First-principles data

RhSi (Pnma), Ar migration by the interstitial mechanism, at rest Ar takes a site of Si and pushes that atom out, at the highest saddle for diffusion along [010], Ar next to 2 Rh and 3 Si, host Si displaced off the lattice sites / DFT (r2SCAN) / lower vibrational energy ħω of Ar perpendicular to the migration path (host atoms fixed) 27 meV / energy ħω of the higher of the two Ar modes transverse to the diffusion path (frozen lattice) 51 meV
platinum dialuminide (PtAl2) (Fm-3m, no. 225), Ar bound to the Al vacancy, Ar next to 4 Pt and 6 Al / DFT (r2SCAN) / lowest of the three local vibrational mode energies of Ar (host atoms fixed) 22 meV / Ar vibrational energy ħω (middle of three modes, frozen host lattice) 22 meV / highest vibrational mode energy ħω of Ar (host atoms fixed) 22 meV